Computed values

Task: estimate the transition-state theory on HSE06-D3(BJ)//r²SCAN+rVV10 result for the etch step (*Ge)2(*GeH)Ge(CH3) + HF(g) → (*Ge)2GeF(CH3) + *GeH2 (HF breaking the Ge-Ge dimer bond) on H-terminated Ge(100)-(2×1) (one H per dimer atom) (1.28 nm² slab model) (remark: r2SCAN+rVV10 missed its lab check on barriers).
Answer: decadic logarithm of the barrier-crossing frequency per vacant site in s⁻¹ from the gas at 1 Torr and 25 °C -18.5, decadic logarithm of the barrier-crossing frequency per vacant site in s⁻¹ from the gas at 1 Torr and 250 °C -9.3, decadic logarithm of the barrier-crossing frequency per vacant site in s⁻¹ from the gas at 1 Torr and 600 °C -4.2 and base-10 logarithm of the first-order rate constant in s⁻¹ for reaction of the adsorbed reactant at 25 °C -12.0

Task: estimate the transition-state theory on RPBE//r²SCAN+rVV10 result for the ligand transfer F* + AlH(CH3)2 → H* + AlF(CH3)2, which hands H to a top Si atom (originally bonded to 3 O and 1 F) on amorphous SiO2 (4.1 F nm⁻²) (A = 1.45 nm² per surface cell) (remark: r2SCAN+rVV10 missed its lab check on barriers; a higher saddle may lie on the way; one patch of a glass that a learned potential made; the surface is metastable, as it has a lower form).
Answer: common logarithm of the reaction frequency per free site in s⁻¹ at 150 °C, gas supplied at 1 Torr -3.2, common logarithm of the reaction frequency per free site in s⁻¹ at 250 °C, gas supplied at 1 Torr -2.6 and common logarithm of the reaction frequency per free site in s⁻¹ at 350 °C, gas supplied at 1 Torr -2.1

Task: estimate the transition-state theory on HSE06-D3(BJ)//r²SCAN+rVV10 with a CCSD(T) cluster correction result for the etch step (*Si)(*SiH)2SiI + I(g) → (*SiH)2SiI2 + *Si• (I• breaking the Si-Si back bond) on Si(110), with one H on each top Si atom (1.25 nm² cell) (remark: this method missed its lab check on barriers; semilocal DFT tends to lower or remove radicals' barriers; without the halogen atom's spin-orbit coupling).
Answer: common logarithm of the reaction frequency per free site in s⁻¹ at 25 °C, gas supplied at 1 Torr -3.8, common logarithm of the reaction frequency per free site in s⁻¹ at 250 °C, gas supplied at 1 Torr -0.3 and common logarithm of the reaction frequency per free site in s⁻¹ at 600 °C, gas supplied at 1 Torr 1.6

Task: estimate the transition-state theory on rev-vdW-DF2//r²SCAN+rVV10 result for the etch step CF4(g) → CF2 (on 1 O) + 2 F (each on 1 Al), with the surface's O-Al formed, and O-Al parted (CF4 breaking its C-F bond) on clean α-Al2O3(0001) (A = 1.37 nm² per surface cell) (remark: not checked against measurements).
Answer: common logarithm of the reaction frequency per free site in s⁻¹ at 25 °C, gas supplied at 1 Torr -20.9, common logarithm of the reaction frequency per free site in s⁻¹ at 250 °C, gas supplied at 1 Torr -11.0, common logarithm of the reaction frequency per free site in s⁻¹ at 600 °C, gas supplied at 1 Torr -5.6, log10 of the first-order rate constant in s⁻¹ for reaction of the adsorbed reactant at 25 °C -14.7, log10 of the first-order rate constant in s⁻¹ for reaction of the adsorbed reactant at 250 °C -3.1 and log10 of the first-order rate constant in s⁻¹ for reaction of the adsorbed reactant at 600 °C 3.1

Q: What does transition-state theory on HSE06-D3(BJ)//r²SCAN+rVV10 with a ωB97M-V cluster correction give for the reaction N-SiH2(NEt2)* + NH2 → N-SiH2(NH2)* + NEt2 (ligand's substitution by a radical; following N-H* + SiH2(NEt2)2 → N-SiH2(NEt2)* + HNEt2; the grafted Si is bonded to one NH of the surface) on beta-Si3N4 (0001) surface, 6.0 NH2/nm² + 6.0 NH/nm² (lateral cell area of 1.50 nm²) (remark: not checked against measurements)?
A: The log10 of the number of barrier crossings per second per free site from the gas at 1 Torr, 100 °C is 0.0, the log10 of the number of barrier crossings per second per free site from the gas at 1 Torr, 200 °C is 0.4, the log10 of the number of barrier crossings per second per free site from the gas at 1 Torr, 300 °C is 0.7, the log10 of the number of barrier crossings per second per free site from the gas at 1 Torr, 400 °C is 0.9, the log10 of the rate constant in s⁻¹ from the start of the path at 100 °C is 6.6 and the log10 of the rate constant in s⁻¹ from the start of the path at 200 °C is 7.6.